Computed values

1. cubic CoNiCuSi (F-43m): r2SCAN density of states at the Fermi level 0.29 per eV per atom
2. Sc3MgO (Cm): r2SCAN number of 3d electrons per scandium atom in filled states 1.9, normalized first moment of the occupied Sc 3d projected density of states about E$_F$ -1.37 eV, number of 2p electrons per oxygen atom in filled states 4.9, normalized first moment of the occupied O 2p projected density of states about E$_F$ -6.34 eV
3. orthorhombic Li$_2$ScTiO$_4$ (Imm2): r2SCAN+U shifted to the HSE06 gap n$_a$(589 nm) 2.10, index of refraction for b-polarized light (589 nm) 2.16, RI at 589 nm (along c) 2.08
4. tetragonal Cr$_3$Mn$_2$N (P4$_1$): r2SCAN Cr 3d projected DOS at the Fermi level (states/eV per Cr atom) 0.37, Mn 3d projected DOS at the Fermi level (states/eV per Mn atom) 0.26, N 2p projected DOS at the Fermi level (states/eV per N atom) 0.094
5. hexagonal Sc$_2$ZrAl$_6$ (P6/mmm): r2SCAN closest Al–Al contact distance 2.56 Å, NN Sc–Al separation 3.02 Å, NN Zr–Al separation 3.02 Å
6. LiSr3MoO6 (C2/c): HSE06 max. abs. magnetic moment per Mo atom (within atomic spheres) 0.50 Bohr magnetons
7. tetragonal Cu$_7$Ag (P4/mmm): r2SCAN average volume per atom 12.2 Å³/atom
8. orthorhombic CaZrO$_3$ (Pnma): r2SCAN shifted to the HSE06 gap refractive index n (λ → ∞) 2.02, high-frequency relative permittivity 4.10, RI at 589 nm 2.06, birefringence in the long-wavelength limit 0.054, birefringence at a wavelength of 589 nm 0.056, V-number 41 [experiment: refractive index 2.05 (orthorhombic perovskite, at 589 nm, least principal value)]
9. hexagonal Pd$_2$CuAu$_3$In$_3$ (P-62m): r2SCAN NN Cu–Au separation 2.63 Å, NN Pd–Au separation 2.81 Å, NN Pd–In separation 2.86 Å
10. orthorhombic VCr$_2$Pt$_8$ (Immm): r2SCAN largest magnetic moment from the spin density integrated over an atomic sphere 2.99 Bohr magnetons
11. orthorhombic SrAg$_6$Al$_6$ (Immm): r2SCAN avg. Bader vol. (Sr) 17.6 Å³, avg. Bader vol. (Ag) 22.2 Å³, avg. Bader vol. (Al) 13.9 Å³
12. hexagonal AgZn$_3$ (P6$_3$/mmc): r2SCAN unscreened Drude plasma frequency ħω_p 9.02 eV, energy of the lowest plasmon mode 11.93 eV, plasmonic quality factor −ε$_1$/ε$_2$ at 633 nm 0.05, solar energy absorption of an opaque layer 23 %, visible light transmittance of a 10 nm film 14 %, bandwidth of hyperbolic dispersion 0.00 eV
13. V4AuZnC2 (P-6m2): r2SCAN unscreened plasma frequency 2.92 eV, v$_F$,rms 2.98 ×10⁵ m/s, ρλ 18.5 ×10⁻¹⁶ Ω m², lowest plasma frequency ω$_p$ 2.80 eV, maximum plasma energy ħω_p 2.98 eV, resistivity–mean free path product along the best axis 16.8 ×10⁻¹⁶ Ω m²
14. monoclinic Sr$_2$Pd$_3$Si$_2$ (C2/m): r2SCAN V$_{zz}$(Sr) -7.57 ×10²¹ V/m², EFG asymmetry parameter η at the Sr site 0.55, magnitude of e²qQ/h at the Sr site 55.8 MHz, highest pure quadrupole resonance frequency of strontium 9.08 MHz, V$_{zz}$(Si) -1.81 ×10²¹ V/m², EFG asymmetry parameter η at the Si site 0.73
15. orthorhombic TiVMn (Imma): r2SCAN unscreened Drude plasma frequency ħω_p 2.88 eV, unscreened plasma energy (minimum over polarisation directions) 2.48 eV, energy of the lowest plasmon mode 11.63 eV, solar energy absorption of an opaque layer 41 %, visible light transmittance of a 10 nm film 17 %, bandwidth of hyperbolic dispersion 0.00 eV
16. tetragonal MgZnGe (P4/nmm): r2SCAN worst-axis ρ$_{0λ}$ 32.8 ×10⁻¹⁶ Ω m²